Calculated properties

FeCoNi in Imm2, No. 44 by PW91 -> density of electronic states g(E) within roughly 0.2 eV on either side of the Fermi level 1.044 states/eV per atom, average band velocity magnitude at E$_F$ 2.657 10⁵ m/s, degree of spin polarisation around E$_F$ -66.98 %, maximum local spin moment 2.477 μB
orthorhombic PdS2 in Pbca, (010) surface, 11.2 Å film by r2SCAN+rVV10 (remark: doubtful) -> density of electronic states g(E) within roughly 0.2 eV on either side of the Fermi level 0.177 states/eV per atom
IrPtGeSi in Pmn2$_1$, No. 31 by optB88-vdW -> density of electronic states g(E) within roughly 0.2 eV on either side of the Fermi level 0.142 states/eV per atom
TaNb2C3 in P-3m1 by PBEsol -> density of electronic states g(E) within roughly 0.2 eV on either side of the Fermi level 0.331 states/eV per atom, Hill shear modulus 223.9 GPa, Young's modulus (Voigt–Reuss–Hill average) 546.7 GPa, C$_{11}$ 611.9 GPa, C$_{12}$ 163.6 GPa, C$_{13}$ 204.7 GPa